Calculated properties

## Fe2 Mn2 Ni3 in R3m, at p = 15 GPa
DFT (PBEsol) results
relative volume change: -5.757 %

## Cu4Ag2Al9 in C2/m
DFT-LDA results
remark: doubtful: it includes the strain energy of another functional's geometry
relative energy E_rel (reference: C2 ordering): 3.371 meV atom⁻¹

## Y2Sc2BiSe3 in Cmmm, on the lattice of Y2Sc2BiTe3
DFT (PBEsol) results
mean density of states in a window of roughly ±0.2 eV centred on E_F: 0.590 states/eV per atom

## In1 Sb1 Si1 Te4, 2D sheet
HSE06@PBE results
remark: doubtful
VBM depth below vacuum: 4.60 eV